When GaCoSc2 (#225) is calculated with LDA (remark: not the ground state; doubtful: it includes the strain energy of another functional's geometry), the E_form is -0.5 eV per atom.

We ran LDA on a two-dimensional structure of CdAt2 (#164) (1 ML) and found that its conduction band minimum below the vacuum level is 4.2 eV.

When Cu2GeTe3 (#8) is calculated with r2SCAN, the length of lattice vector a is 7.316 Å, the unit-cell edge length b is 12.65 Å and the unit cell dimension c is 4.290 Å.

We ran PET-OMAD-S (machine-learned potential) on a neutral scandium-site vacancy (V_Sc) (next to 1 P and 4 S) in Sc8P3S4 (#12) (pure-element reservoirs, 30-atom supercell) and found that its formation energy is 2.5 eV.

When a neutral ytterbium-site vacancy (V_Yb) in ReYbBa2O6 (#225) (calculated in a cell of 40 atoms) is calculated with r2SCAN, the average outward movement of the atoms coordinating the defect site is 0.089 Å and the maximum atomic displacement in the host lattice is 0.129 Å.

We ran LDA on SnPb4Te5 (#139) and found that its harmonic mean of the directional hole effective masses is 0.115 m_0.

When the (101) surface plane of RhTa (#123) (4.6 Å slab) is calculated with r2SCAN+SOC, the E_surf is 2.3 J/m^2.

We ran optB86b-vdW on the (11-20) surface plane of Sc2AsS (#166) (13.1 Å slab) and found that its E_vac − EF is 3.7 eV.